When an O atom (bonded to 1 In, 1 Ga and 1 Zn; 3.72 Å from the defect) at an O vacancy (charge 0; the missing O was bonded to 1 Ga and 2 Zn; nearest metals Ga at 1.6 Å, Zn at 1.7 Å, Zn at 2.1 Å, Zn at 2.9 Å and Ga at 3.0 Å) in amorphous InGaZnO4 with a low mass density of 5.24 g cm⁻³ is calculated with r2SCAN (remark: such values missed their lab check; a learned potential made the glass; includes a lasting rearrangement of the glass), the quadrupole coupling C_Q of ¹⁷O is 5.13 MHz and the field-gradient asymmetry η is 0.77.